r2SCAN+rVV10 predicts that BCl₃ adsorbate on 4H-SiC(0001) with a complete Si–OH termination layer (1.02 intact molecules per nm²) (remark: an idealized termination) has a shortest nonbonded Cl···H distance between adsorbate Cl and surface H of 2.69 Å and a largest B-Cl bond length change upon adsorption of 0.004 Å.
r2SCAN+rVV10 gives Si₂Cl₆ on Si(111) terminated by one H atom per surface Si atom (0.87 intact molecules per nm²) a shortest nonbonded Cl···H distance between adsorbate Cl and surface H of 2.96 Å, a largest Si-Cl bond length change upon adsorption of 0.003 Å and a maximum change in Si–Si bond length upon adsorption of 0.000 Å.